formula & space group & theory & remark & formation energy [eV/atom] \\
\hline
AlZr$_4$ & I4/mmm & PET-OMat-S (machine-learned potential) & - & -0.15 \\
C$_4$Hf$_3$Sn & Pm & LAK & doubtful: it includes the strain energy of another functional's geometry & 0.29 \\